With r2SCAN ΔSCF on r2SCAN+rVV10 geometries, we obtain for a surface Ni atom (bonded to 5 Si, and to Al of the adsorbate; 0.2 Å below the adsorbate-free surface's top heavy atom) beside intact adsorbed AlMe2(OiPr) on bare (010) surface of NiSi (space group Pnma, b < a and b < c) (areal coverage of 0.44 per square nanometer) (remark: its lab check passed, but had no case like this; the thin slab distorts; the surface is metastable, as it has a lower form; at best metastable, as a reacted form is lower) a XPS chemical shift of Ni 2p3/2 from the substrate component of -0.26 eV, a Ni 2p3/2 core-level shift excluding final-state screening, relative to the same line of the substrate of -0.34 eV and a Ni 2p3/2 core-level shift from the substrate line (final-state part only) of 0.08 eV.
Calculations on the etch step (*Ge)2(*GeF)GeF + HF(g) → (*Ge)2GeF2 + *GeHF (HF breaking the Ge-Ge dimer bond) on germanium (100) surface in the 2×1 reconstruction with one fluorine atom at each end of every dimer (in-plane cell area of 1.28 nm²) with transition-state theory on HSE06-D3(BJ)//r2SCAN+rVV10 (remark: r2SCAN+rVV10 missed its lab check on barriers) yield a log10 of the rate constant in s⁻¹ for passage from the adsorbed state through the TS at 25 °C of -10.5, a log10 of the rate constant in s⁻¹ for passage from the adsorbed state through the TS at 250 °C of -0.6 and a log10 of the rate constant in s⁻¹ for passage from the adsorbed state through the TS at 600 °C of 4.7.
Calculations on V_O+2F near the interface of a-SiO2 on a-InGaZnO4 (model 2) (in the amorphous InGaZnO4, 6.6 Å away from interface 1) with DFT-HSE06 (remark: one site in one model; a nearby site is lower; a lower state of another sort isn't counted; a lower structure may be missing; not checked against measurements) yield a dissociation energy into 2 separate interstitial F atoms 7.0 Å into amorphous InGaZnO4 (positive if bound), Fermi level at the valence band maximum of amorphous InGaZnO4 of 3.86 eV.
Calculations on Zr diffusion by exchange with a vacancy in Pd2Si [P-62m, no. 189] (substituting for Pd, as a complex with a vacant Pd site) with optB86b-vdW on r2SCAN geometries (remark: not checked against measurements; the whole cell distorts, so it may depend on the cell's size) yield a vacancy–solute binding energy, positive for attraction of 0.17 eV.
Calculations on initially clean monoclinic WO3(001) with 5.5 × 10¹⁴ O atoms per cm² replaced, each by 2 Br atoms (cell area 1.08 nm²) with r2SCAN+rVV10 (remark: a rebuilt layer, which a real surface needn't reach; from a provisional projection) yield a mean ICOHP of the intact W–O back bonds before modification, for surface W bonded to 1 Br of the added atoms of -6.66 eV and an ICOHP_avg,after of retained W–O back bonds for surface W coordinated by 1 added Br of -7.17 eV.
With DD-PBE0 on r2SCAN geometries, we obtain for an extra Co atom in amorphous SiO2 of ordinary density, built by bond switching (Fermi level at mid-gap) (remark: not checked against measurements; the glass is a bond-switching model) a lowest-energy charge state of 1 e.
With DFT-r2SCAN, we obtain for Y diffusion by exchange with a vacancy in TaC [Fm-3m, no. 225] (substituting for Ta, as a complex with a vacant Ta site) (remark: not checked against measurements) a vacancy–solute binding energy, positive for attraction of -0.05 eV.
Calculations on CHOH on the (110) surface of molybdenum precovered with 7.1 CO species per nm² (A = 1.12 nm²) with rev-vdW-DF2 (remark: this method missed its lab check on clean surfaces) yield a formation energy referenced to gas-phase CH4, H2O and H2 of 1.14 eV.